Relaxed structures from a DFT study of F on O's site next to Sc on Hf's site in HfO2 (Pca21)

They can include metastable forms and reference structures, such as a clean host or a free molecule. Learned potentials proposed many of the starting structures, and made any amorphous part.

A periodic cell (FHf47O95Sc), relaxed in HSE06:
144
Lattice="-5.245 -10.0681 5.0615 -5.245 5.0341 -10.1229 5.245 -5.0341 -10.1229" pbc="T T T"
Hf -0.142 -1.119 -17.793
O -1.408 -4.853 -16.464
O -1.422 0.104 -16.452
O -3.287 -2.847 -15.899
F -0.682 -2.196 -15.891
Hf -2.432 -6.186 -15.181
Sc 0.243 -3.968 -15.107
Hf -2.536 -1.133 -15.137
O -3.84 -5.221 -13.918
O -1.226 -4.866 -13.902
O -3.851 -0.174 -13.905
O -1.225 0.181 -13.926
O -4.542 -7.901 -13.373
O -1.917 -7.216 -13.367
O -4.524 -2.848 -13.384
O -1.91 -2.174 -13.399
O 0.72 -2.861 -13.333
Hf -5.413 -6.209 -12.65
Hf -2.777 -3.868 -12.658
Hf -2.789 -8.885 -12.642
Hf -0.174 -6.205 -12.645
Hf 2.439 -3.853 -12.643
Hf -0.168 -1.192 -12.644
Hf -2.792 1.192 -12.633
O -4.064 -10.266 -11.391
O -1.425 -9.891 -11.384
O -4.027 -5.226 -11.386
O 1.212 -5.225 -11.367
O -1.407 -4.844 -11.375
O 3.836 -4.843 -11.385
O -4.035 -0.185 -11.386
O -1.412 0.189 -11.386
O -5.961 -7.228 -10.855
O -3.331 -7.903 -10.836
O -0.712 -7.21 -10.834
O -3.325 -2.859 -10.847
O 1.925 -2.866 -10.816
O -5.953 -2.175 -10.843
O -0.707 -2.17 -10.833
O -3.33 2.177 -10.841
Hf -2.464 -11.27 -10.116
Hf -5.078 -8.897 -10.111
Hf 0.165 -8.895 -10.113
Hf -2.451 -6.21 -10.113
Hf 2.786 -6.206 -10.114
Hf -5.065 -3.855 -10.114
Hf 0.171 -3.856 -10.107
Hf -2.457 -1.169 -10.111
Hf -5.079 1.175 -10.117
O -3.842 -10.26 -8.86
O -1.216 -9.876 -8.853
O -3.835 -5.22 -8.853
O -6.455 -4.849 -8.859
O 4.036 -4.822 -8.869
O -3.845 -0.171 -8.857
O -6.464 0.195 -8.862
O -1.216 0.186 -8.857
O 1.416 -5.219 -8.836
O -1.213 -4.848 -8.85
O -1.91 -12.239 -8.307
O -4.542 -7.899 -8.314
O 0.711 -7.893 -8.308
O -7.159 -7.203 -8.308
O -1.919 -7.206 -8.302
O 3.347 -7.191 -8.28
O -4.537 -2.857 -8.306
O 0.706 -2.864 -8.293
O -7.156 -2.171 -8.314
O -1.918 -2.17 -8.305
O -4.549 2.188 -8.311
Hf -0.168 -11.234 -7.591
Hf -2.794 -8.899 -7.588
Hf 2.464 -8.899 -7.59
Hf -5.411 -6.205 -7.587
Hf -0.174 -6.211 -7.584
Hf -8.033 -3.852 -7.587
Hf -2.796 -3.855 -7.579
Hf 2.449 -3.851 -7.572
Hf -5.41 -1.155 -7.571
Hf -0.174 -1.164 -7.591
Hf -2.813 1.181 -7.559
O -4.03 -10.259 -6.324
O 1.215 -10.237 -6.326
O -1.408 -9.874 -6.324
O -9.272 -5.215 -6.326
O -4.034 -5.227 -6.322
O 1.189 -5.211 -6.305
O -6.65 -4.846 -6.326
O -1.415 -4.847 -6.32
O -3.981 -0.241 -6.326
O -1.389 0.202 -6.324
O -0.703 -12.225 -5.78
O -3.328 -7.898 -5.779
O -5.952 -7.209 -5.782
O -0.697 -7.204 -5.774
O -3.315 -2.885 -5.756
O 1.923 -2.876 -5.76
O -8.568 -2.85 -5.783
O -5.943 -2.173 -5.773
O -0.706 -2.162 -5.783
O -3.352 2.181 -5.791
Hf 0.178 -13.903 -5.079
Hf -2.453 -11.238 -5.055
Hf -5.077 -8.897 -5.054
Hf 0.175 -8.892 -5.055
Hf -7.686 -6.21 -5.058
Hf -2.456 -6.21 -5.054
Hf -2.455 -1.169 -5.061
Hf -5.073 -3.859 -5.049
Hf 0.144 -3.839 -5.047
O -3.837 -10.255 -3.793
O -1.209 -9.877 -3.796
O -9.09 -5.221 -3.801
O -3.839 -5.23 -3.79
O -1.218 -4.851 -3.789
O -6.465 -4.849 -3.793
O -3.83 -0.216 -3.769
O -1.217 0.187 -3.794
O -7.165 -7.207 -3.25
O -1.921 -12.235 -3.241
O -4.541 -7.9 -3.245
O -1.917 -7.211 -3.246
O -4.546 -2.872 -3.235
O 0.702 -2.858 -3.239
O -1.911 -2.18 -3.242
Hf -2.793 -8.895 -2.522
Hf -5.422 -6.213 -2.521
Hf -0.182 -6.215 -2.515
Hf -2.8 -3.858 -2.523
Hf -0.177 -1.167 -2.519
O -4.022 -10.265 -1.262
O -1.401 -9.884 -1.263
O -4.039 -5.221 -1.259
O -1.413 -4.846 -1.261
O -3.327 -7.899 -0.717
O -5.95 -7.207 -0.711
O -3.325 -2.863 -0.706
O -0.705 -2.159 -0.699
Hf -2.451 -11.239 0.006
Hf -5.074 -8.898 0.008
Hf -2.455 -6.21 0.01
O -3.834 -10.254 1.268
O -3.839 -5.225 1.269
O -4.539 -7.896 1.818

A periodic cell (FHf47O95Sc, charge -2), relaxed in HSE06:
144
Lattice="-5.245 -10.0681 5.0615 -5.245 5.0341 -10.1229 5.245 -5.0341 -10.1229" pbc="T T T"
Hf -0.137 -1.145 -17.697
O -1.359 -4.823 -16.473
O -1.415 0.188 -16.438
O -3.3 -2.889 -15.865
O -0.692 -2.16 -15.898
Hf -2.456 -6.185 -15.256
Hf 0.181 -3.856 -15.201
Hf -2.468 -1.199 -15.185
O -3.821 -5.247 -13.93
O -1.222 -4.825 -13.945
O -3.85 -0.196 -13.927
O -1.239 0.184 -13.899
O -1.908 -7.212 -13.574
O 0.711 -2.864 -13.379
O -1.916 -2.173 -13.353
O -4.507 -7.883 -13.314
O -4.52 -2.861 -13.33
Hf -0.198 -6.21 -12.734
Hf -5.406 -6.188 -12.649
Hf -2.814 -3.874 -12.643
Hf 2.457 -3.861 -12.649
Hf -0.186 -1.187 -12.636
Hf -2.799 1.169 -12.649
Hf -2.685 -8.764 -12.516
O -1.481 -10.028 -11.389
O 1.229 -5.26 -11.435
O -4.059 -5.174 -11.432
O -1.357 -4.904 -11.392
O 3.852 -4.831 -11.381
O -4.033 -0.182 -11.391
O -1.415 0.183 -11.373
O -4.059 -10.228 -11.35
O -0.994 -7.554 -11.333
O -5.968 -7.2 -10.832
O -3.311 -2.868 -10.823
O 1.916 -2.874 -10.849
O -5.952 -2.166 -10.832
O -0.704 -2.196 -10.828
O -3.324 2.189 -10.841
O -3.358 -7.89 -10.713
Hf -2.481 -11.254 -10.098
Hf -5.095 -8.886 -10.091
Hf 2.816 -6.179 -10.119
Hf -5.063 -3.885 -10.132
Hf 0.177 -3.925 -10.136
Hf -2.438 -1.191 -10.106
Hf -5.068 1.183 -10.123
Hf 0.139 -8.686 -10.012
Hf -2.23 -6.279 -10.018
O -1.253 -9.831 -8.859
O -3.851 -5.255 -8.87
O 1.459 -5.159 -8.867
O -6.469 -4.838 -8.854
O -3.835 -0.171 -8.875
O -6.458 0.196 -8.876
O -1.202 0.191 -8.851
O -3.868 -10.283 -8.829
O 4.066 -4.843 -8.847
O -1.303 -4.654 -8.812
O -1.91 -12.235 -8.292
O -7.17 -7.205 -8.309
O 3.324 -7.188 -8.309
O -4.538 -2.863 -8.33
O 0.705 -2.859 -8.301
O -7.176 -2.152 -8.316
O -1.954 -2.112 -8.259
O -4.534 2.185 -8.316
O -4.583 -7.938 -8.237
O 0.702 -7.953 -8.149
O -1.982 -7.176 -8.118
Hf -0.174 -6.168 -7.769
Hf -0.167 -11.203 -7.593
Hf -2.818 -8.929 -7.551
Hf 2.458 -8.884 -7.56
Hf -5.415 -6.209 -7.599
Hf -2.819 -3.865 -7.595
Hf -8.042 -3.847 -7.586
Hf 2.465 -3.843 -7.564
Hf -5.407 -1.168 -7.627
Hf -0.168 -1.19 -7.585
Hf -2.78 1.166 -7.594
O 1.26 -10.303 -6.352
O -4.045 -10.253 -6.301
O -1.417 -9.907 -6.335
O -9.276 -5.223 -6.302
O -4.05 -5.219 -6.318
O 1.211 -5.241 -6.349
O -1.412 -4.919 -6.319
O -6.661 -4.843 -6.318
O -4.018 -0.199 -6.348
O -1.406 0.179 -6.316
O -5.938 -2.169 -5.852
O -0.681 -12.237 -5.758
O -5.936 -7.196 -5.769
O -8.567 -2.866 -5.803
O -3.316 -2.877 -5.775
O 1.909 -2.867 -5.765
O -0.702 -2.194 -5.772
O -3.332 2.17 -5.802
O -3.288 -7.91 -5.712
F -0.675 -7.231 -5.714
Hf -2.434 -11.245 -5.051
Hf 0.166 -3.899 -5.074
Hf -5.097 -3.838 -5.064
Hf -2.447 -1.191 -5.06
Hf 0.218 -13.907 -5.012
Sc 0.25 -8.994 -4.997
Hf -5.077 -8.878 -5.037
Hf -7.691 -6.187 -5.019
Hf -2.514 -6.169 -5.029
O -3.835 -10.262 -3.784
O -1.224 -9.891 -3.782
O -3.83 -5.21 -3.794
O -1.224 -4.851 -3.796
O -6.406 -4.846 -3.77
O -3.829 -0.17 -3.832
O -1.207 0.183 -3.79
O -9.025 -5.185 -3.75
O -1.908 -12.251 -3.25
O -7.146 -7.23 -3.259
O -1.914 -7.199 -3.259
O -4.491 -2.823 -3.326
O -4.535 -7.893 -3.232
O 0.7 -2.871 -3.247
O -1.913 -2.161 -3.229
Hf -2.782 -8.899 -2.541
Hf -5.421 -6.201 -2.471
Hf -0.171 -6.233 -2.514
Hf -2.814 -3.85 -2.512
Hf -0.161 -1.173 -2.519
O -4.027 -10.262 -1.254
O -1.424 -9.877 -1.252
O -4.047 -5.169 -1.268
O -1.419 -4.829 -1.265
O -3.33 -7.882 -0.727
O -5.959 -7.245 -0.694
O -3.371 -2.81 -0.7
O -0.714 -2.171 -0.719
Hf -2.456 -11.241 0.009
Hf -5.068 -8.897 0.012
Hf -2.484 -6.179 -0.002
O -3.836 -10.259 1.284
O -3.853 -5.195 1.254
O -4.54 -7.886 1.811

A periodic cell (FHf47O95Sc), relaxed in DD-r2SCAN (21.2% exact exchange):
144
Lattice="-5.2256 -10.0338 5.043 -5.2256 5.0169 -10.086 5.2256 -5.0169 -10.086" pbc="T T T"
Hf -0.141 -1.117 -17.728
O -1.394 -4.829 -16.405
O -1.408 0.109 -16.393
O -3.268 -2.846 -15.831
F -0.676 -2.179 -15.825
Hf -2.424 -6.164 -15.128
Sc 0.236 -3.954 -15.059
Hf -2.525 -1.129 -15.086
O -3.833 -5.21 -13.87
O -1.229 -4.845 -13.853
O -3.843 -0.181 -13.858
O -1.227 0.185 -13.878
O -4.531 -7.883 -13.314
O -1.916 -7.186 -13.309
O 0.71 -2.859 -13.275
O -4.513 -2.847 -13.326
O -1.907 -2.161 -13.342
Hf -2.778 -8.859 -12.599
Hf -5.392 -6.186 -12.607
Hf -0.173 -6.183 -12.601
Hf -2.766 -3.858 -12.614
Hf 2.431 -3.844 -12.601
Hf -0.166 -1.186 -12.599
Hf -2.781 1.184 -12.59
O -4.041 -10.239 -11.351
O -1.411 -9.853 -11.345
O -4.004 -5.215 -11.347
O 1.215 -5.214 -11.329
O -1.394 -4.823 -11.336
O 3.83 -4.821 -11.346
O -4.012 -0.192 -11.348
O -1.399 0.193 -11.347
O -3.312 -7.885 -10.786
O -5.933 -7.197 -10.805
O -0.702 -7.179 -10.784
O -3.307 -2.857 -10.798
O 1.924 -2.865 -10.768
O -5.924 -2.16 -10.794
O -0.698 -2.156 -10.783
O -3.311 2.161 -10.792
Hf -2.456 -11.23 -10.081
Hf -5.06 -8.87 -10.077
Hf 0.164 -8.868 -10.079
Hf -2.442 -6.188 -10.079
Hf 2.775 -6.184 -10.079
Hf -5.047 -3.845 -10.079
Hf 0.17 -3.846 -10.073
Hf -2.449 -1.164 -10.076
Hf -5.061 1.168 -10.083
O -3.835 -10.232 -8.83
O -1.219 -9.838 -8.823
O -3.828 -5.209 -8.823
O 1.403 -5.208 -8.807
O -6.438 -4.828 -8.829
O -1.216 -4.827 -8.82
O 4.013 -4.802 -8.838
O -3.838 -0.178 -8.828
O -6.447 0.199 -8.833
O -1.219 0.191 -8.827
O -1.91 -12.192 -8.267
O -4.531 -7.88 -8.274
O 0.702 -7.875 -8.267
O -7.139 -7.172 -8.268
O -1.918 -7.175 -8.262
O -4.526 -2.855 -8.266
O 0.698 -2.862 -8.253
O -7.136 -2.157 -8.274
O -1.916 -2.156 -8.265
O -4.539 2.171 -8.271
O 3.328 -7.16 -8.239
Hf -0.167 -11.196 -7.565
Hf -2.783 -8.872 -7.563
Hf 2.456 -8.872 -7.565
Hf -5.39 -6.183 -7.562
Hf -0.172 -6.189 -7.558
Hf -8.002 -3.842 -7.562
Hf -2.784 -3.845 -7.553
Hf -0.172 -1.159 -7.565
Hf 2.441 -3.842 -7.547
Hf -5.389 -1.15 -7.546
Hf -2.802 1.173 -7.534
O -4.007 -10.23 -6.304
O 1.219 -10.21 -6.306
O -1.395 -9.836 -6.304
O -9.229 -5.204 -6.305
O -4.011 -5.216 -6.302
O 1.193 -5.2 -6.286
O -6.617 -4.825 -6.306
O -1.402 -4.826 -6.3
O -3.959 -0.247 -6.308
O -1.377 0.206 -6.303
O -5.924 -7.178 -5.751
O -8.53 -2.849 -5.751
O -0.696 -2.149 -5.751
O -3.336 2.166 -5.761
O -0.694 -12.177 -5.748
O -3.31 -7.88 -5.748
O -0.687 -7.173 -5.743
O -3.296 -2.883 -5.724
O 1.923 -2.875 -5.729
O -5.915 -2.159 -5.742
Hf 0.177 -13.859 -5.062
Hf -2.444 -11.199 -5.039
Hf -5.059 -8.869 -5.038
Hf 0.174 -8.865 -5.039
Hf -7.658 -6.188 -5.043
Hf -2.447 -6.188 -5.038
Hf -5.055 -3.848 -5.033
Hf 0.144 -3.83 -5.032
Hf -2.447 -1.164 -5.043
O -3.83 -10.227 -3.782
O -1.212 -9.838 -3.785
O -9.062 -5.209 -3.791
O -3.832 -5.219 -3.779
O -6.448 -4.828 -3.782
O -1.22 -4.83 -3.778
O -3.824 -0.222 -3.759
O -1.22 0.191 -3.782
O -1.92 -12.187 -3.219
O -4.53 -7.882 -3.223
O -7.145 -7.176 -3.228
O -1.915 -7.18 -3.224
O -4.536 -2.871 -3.213
O 0.694 -2.857 -3.217
O -1.909 -2.166 -3.219
Hf -2.782 -8.868 -2.515
Hf -5.401 -6.191 -2.514
Hf -0.18 -6.192 -2.508
Hf -2.788 -3.848 -2.516
Hf -0.174 -1.162 -2.512
O -3.999 -10.236 -1.26
O -1.388 -9.845 -1.261
O -4.015 -5.21 -1.258
O -1.399 -4.825 -1.26
O -3.309 -7.881 -0.704
O -5.922 -7.176 -0.698
O -3.306 -2.862 -0.693
O -0.695 -2.144 -0.686
Hf -2.442 -11.2 0.004
Hf -5.056 -8.87 0.006
Hf -2.446 -6.188 0.007
O -3.828 -10.227 1.261
O -3.832 -5.214 1.261
O -4.528 -7.878 1.822

A periodic cell (FHf47O95Sc, charge -2), relaxed in DD-r2SCAN (21.2% exact exchange):
144
Lattice="-5.2256 -10.0338 5.043 -5.2256 5.0169 -10.086 5.2256 -5.0169 -10.086" pbc="T T T"
Hf -0.133 -1.136 -17.63
O -1.344 -4.798 -16.412
O -1.399 0.195 -16.376
O -3.281 -2.884 -15.793
O -0.681 -2.141 -15.824
Hf -2.445 -6.159 -15.2
Hf -5.006 -8.842 -15.077
Hf 0.182 -3.84 -15.144
Hf -2.458 -1.191 -15.127
O -3.813 -5.234 -13.879
O -1.223 -4.799 -13.893
O -3.842 -0.2 -13.873
O -1.241 0.19 -13.847
O -1.904 -7.179 -13.52
O -4.509 -2.857 -13.267
O 0.704 -2.859 -13.314
O -1.913 -2.156 -13.289
O -4.49 -7.862 -13.248
Hf -0.194 -6.183 -12.689
Hf -5.381 -6.164 -12.6
Hf -2.799 -3.864 -12.596
Hf 2.452 -3.847 -12.6
Hf -0.183 -1.178 -12.588
Hf -2.786 1.166 -12.6
Hf -2.666 -8.733 -12.467
O -4.029 -5.166 -11.386
O 1.231 -5.244 -11.389
O -4.031 -10.196 -11.308
O -1.458 -9.981 -11.334
O -0.988 -7.521 -11.297
O -1.342 -4.882 -11.347
O 3.848 -4.806 -11.336
O -4.007 -0.186 -11.347
O -1.4 0.192 -11.329
O -5.935 -7.167 -10.776
O -3.289 -2.864 -10.77
O 1.919 -2.867 -10.795
O -0.693 -2.176 -10.773
O -5.922 -2.149 -10.778
O -3.303 2.177 -10.786
O -3.334 -7.873 -10.649
Hf -2.469 -11.209 -10.058
Hf -5.075 -8.858 -10.051
Hf 2.807 -6.154 -10.08
Hf -5.04 -3.873 -10.093
Hf 0.18 -3.902 -10.097
Hf -2.43 -1.181 -10.068
Hf -5.048 1.179 -10.084
Hf 0.13 -8.653 -9.972
Hf -2.22 -6.258 -9.976
O -3.86 -10.251 -8.794
O -1.258 -9.786 -8.819
O -3.84 -5.24 -8.836
O 1.449 -5.145 -8.835
O -6.449 -4.813 -8.819
O 4.046 -4.818 -8.812
O -1.296 -4.638 -8.784
O -3.826 -0.173 -8.84
O -6.441 0.204 -8.842
O -1.204 0.198 -8.816
O -7.148 -7.17 -8.263
O 3.307 -7.154 -8.264
O -4.524 -2.858 -8.286
O 0.7 -2.853 -8.257
O -7.154 -2.135 -8.27
O -4.521 2.173 -8.271
O -1.907 -12.182 -8.246
O -4.574 -7.918 -8.189
O -1.949 -2.099 -8.217
O 0.689 -7.937 -8.098
O -1.992 -7.131 -8.055
Hf -0.173 -6.152 -7.733
Hf -0.164 -11.16 -7.564
Hf -5.392 -6.184 -7.568
Hf -2.803 -3.851 -7.565
Hf -8.009 -3.833 -7.556
Hf -5.384 -1.16 -7.597
Hf -0.164 -1.18 -7.554
Hf -2.767 1.163 -7.563
Hf -2.807 -8.896 -7.518
Hf 2.45 -8.854 -7.532
Hf 2.459 -3.833 -7.535
O 1.264 -10.27 -6.331
O -4.02 -10.223 -6.275
O -1.401 -9.861 -6.306
O -9.233 -5.208 -6.277
O -4.025 -5.204 -6.294
O 1.217 -5.229 -6.324
O -1.396 -4.891 -6.295
O -6.627 -4.819 -6.292
O -3.993 -0.201 -6.322
O -1.391 0.187 -6.291
O -8.528 -2.859 -5.77
O -5.906 -2.151 -5.819
O -3.31 2.159 -5.766
O -0.67 -12.185 -5.722
O -3.268 -7.89 -5.67
O -5.906 -7.161 -5.731
F -0.665 -7.192 -5.678
O -3.295 -2.872 -5.742
O 1.911 -2.864 -5.73
O -0.69 -2.176 -5.736
Hf 0.167 -3.885 -5.054
Hf -2.422 -11.201 -5.028
Sc 0.244 -8.962 -4.982
Hf -5.057 -8.848 -5.015
Hf -7.66 -6.162 -4.997
Hf -2.502 -6.144 -5.012
Hf -5.076 -3.825 -5.043
Hf -2.437 -1.183 -5.039
O -3.827 -10.231 -3.768
O -1.225 -9.85 -3.765
O -3.821 -5.197 -3.781
O -1.225 -4.826 -3.781
O -3.818 -0.171 -3.816
O -1.208 0.191 -3.774
O -8.996 -5.171 -3.734
O -6.389 -4.818 -3.748
O -4.474 -2.815 -3.307
O -1.903 -12.201 -3.224
O -4.523 -7.873 -3.203
O -7.124 -7.195 -3.231
O -1.91 -7.165 -3.235
O 0.693 -2.866 -3.221
O -1.908 -2.144 -3.203
Hf -2.768 -8.868 -2.528
Hf -5.396 -6.176 -2.459
Hf -0.168 -6.208 -2.502
Hf -2.801 -3.837 -2.501
Hf -0.157 -1.165 -2.507
O -4.017 -5.158 -1.266
O -1.402 -4.803 -1.259
O -4.002 -10.231 -1.248
O -1.407 -9.837 -1.246
O -3.308 -7.862 -0.709
O -5.928 -7.21 -0.675
O -3.355 -2.805 -0.682
O -0.703 -2.154 -0.702
Hf -2.444 -11.2 0.011
Hf -5.047 -8.867 0.014
Hf -2.473 -6.153 -0.001
O -3.847 -5.18 1.248
O -3.827 -10.228 1.281
O -4.527 -7.864 1.818

A periodic cell (FHf47O95Sc), relaxed in r2SCAN:
144
Lattice="-5.2462 -10.0603 5.0588 -5.2462 5.0301 -10.1176 5.2462 -5.0301 -10.1176" pbc="T T T"
Hf -0.143 -1.119 -17.786
O -1.403 -4.841 -16.455
O -1.418 0.112 -16.443
O -3.28 -2.853 -15.88
F -0.677 -2.185 -15.874
Hf -2.433 -6.181 -15.178
Sc 0.239 -3.968 -15.109
Hf -2.534 -1.132 -15.135
O -3.844 -5.226 -13.912
O -1.23 -4.857 -13.894
O -3.853 -0.183 -13.899
O -1.227 0.186 -13.919
O -4.551 -7.902 -13.356
O -4.533 -2.854 -13.366
O -1.916 -2.168 -13.382
O -1.925 -7.206 -13.35
O 0.712 -2.865 -13.316
Hf -2.778 -3.868 -12.655
Hf -2.789 -8.882 -12.64
Hf -5.414 -6.203 -12.648
Hf -0.174 -6.2 -12.642
Hf 2.44 -3.853 -12.642
Hf -0.167 -1.19 -12.641
Hf -2.792 1.187 -12.631
O -4.062 -10.268 -11.385
O -1.422 -9.877 -11.378
O -4.025 -5.23 -11.38
O 1.215 -5.229 -11.363
O -1.404 -4.834 -11.369
O 3.84 -4.832 -11.38
O -4.032 -0.194 -11.381
O -1.409 0.195 -11.381
O -3.323 -7.905 -10.82
O -5.954 -7.216 -10.838
O -0.703 -7.199 -10.817
O -3.318 -2.864 -10.83
O 1.933 -2.872 -10.801
O -5.946 -2.167 -10.827
O -0.699 -2.162 -10.816
O -3.323 2.167 -10.825
Hf -2.465 -11.26 -10.115
Hf -5.079 -8.893 -10.11
Hf 0.165 -8.892 -10.112
Hf -2.452 -6.204 -10.112
Hf 2.787 -6.2 -10.113
Hf -5.067 -3.855 -10.113
Hf 0.171 -3.856 -10.107
Hf -2.458 -1.167 -10.11
Hf -5.08 1.172 -10.117
O -3.845 -10.261 -8.855
O -6.459 -4.839 -8.855
O 4.033 -4.812 -8.865
O -3.849 -0.18 -8.854
O -6.468 0.201 -8.858
O -1.22 0.193 -8.853
O -1.219 -9.862 -8.849
O -3.838 -5.225 -8.849
O 1.413 -5.223 -8.833
O -1.216 -4.838 -8.845
O -1.919 -12.224 -8.292
O -4.551 -7.9 -8.3
O 0.704 -7.895 -8.293
O -7.169 -7.192 -8.293
O -1.928 -7.194 -8.287
O 3.34 -7.18 -8.265
O -4.545 -2.862 -8.291
O 0.699 -2.869 -8.279
O -7.165 -2.164 -8.3
O -1.926 -2.162 -8.29
O -4.559 2.177 -8.295
Hf -0.168 -11.225 -7.591
Hf -2.794 -8.895 -7.589
Hf 2.466 -8.894 -7.59
Hf -5.411 -6.199 -7.588
Hf -0.174 -6.205 -7.584
Hf -8.034 -3.852 -7.588
Hf -2.796 -3.854 -7.579
Hf 2.45 -3.851 -7.573
Hf -5.411 -1.153 -7.572
Hf -0.173 -1.162 -7.591
Hf -2.813 1.177 -7.561
O -4.027 -10.259 -6.321
O 1.22 -10.238 -6.323
O -1.405 -9.86 -6.322
O -9.27 -5.22 -6.323
O -4.031 -5.231 -6.32
O 1.193 -5.215 -6.304
O -6.647 -4.835 -6.324
O -1.412 -4.837 -6.317
O -3.978 -0.251 -6.326
O -1.387 0.208 -6.321
O -0.695 -12.209 -5.766
O -3.321 -7.9 -5.765
O -5.945 -7.197 -5.769
O -0.689 -7.193 -5.76
O -8.562 -2.856 -5.769
O -5.937 -2.165 -5.759
O -0.697 -2.155 -5.769
O -3.345 2.171 -5.779
O -3.308 -2.89 -5.742
O 1.932 -2.882 -5.747
Hf 0.179 -13.895 -5.08
Hf -2.453 -11.229 -5.057
Hf -5.078 -8.892 -5.056
Hf 0.175 -8.888 -5.057
Hf -7.687 -6.204 -5.061
Hf -2.457 -6.204 -5.056
Hf -5.074 -3.858 -5.051
Hf -2.455 -1.167 -5.062
Hf 0.145 -3.84 -5.05
O -3.841 -10.256 -3.792
O -1.213 -9.862 -3.795
O -9.093 -5.225 -3.801
O -3.843 -5.235 -3.789
O -6.468 -4.839 -3.792
O -1.22 -4.841 -3.788
O -3.835 -0.224 -3.77
O -1.221 0.193 -3.793
O -1.929 -12.22 -3.229
O -4.549 -7.902 -3.233
O -7.174 -7.196 -3.239
O -1.925 -7.199 -3.234
O -4.555 -2.877 -3.223
O 0.695 -2.863 -3.227
O -1.919 -2.172 -3.229
Hf -2.793 -8.892 -2.525
Hf -5.423 -6.207 -2.524
Hf -0.181 -6.209 -2.518
Hf -2.8 -3.858 -2.526
Hf -0.176 -1.165 -2.523
O -4.019 -10.265 -1.262
O -1.398 -9.869 -1.263
O -4.036 -5.225 -1.259
O -1.41 -4.835 -1.261
O -3.32 -7.901 -0.706
O -5.943 -7.196 -0.7
O -3.318 -2.869 -0.695
O -0.696 -2.151 -0.688
Hf -2.451 -11.23 0.001
Hf -5.075 -8.894 0.003
Hf -2.455 -6.205 0.005
O -3.838 -10.255 1.266
O -3.842 -5.229 1.267
O -4.548 -7.897 1.828
